Simulation summary

compound, symmetry, case, functional, result
O4 Sn3 Zn1, "Pmm2, #25", +1% biaxial strain in the (001) plane, PBE0@PBE, calculated lowest direct band-gap energy E_dir 3.102 eV
Al1 As5 Ga7 P3, "Cm, #8", -3% uniaxial strain along [001], GFN1-xTB (tight binding), total energy per atom referenced to zero strain 5.763 meV per atom; uniaxial tensile stress (negative in compression) -2.666 GPa